1. Y3Zr2N4 (P-3m1, #164): DFT-r2SCAN E_f -1.7 eV atom⁻¹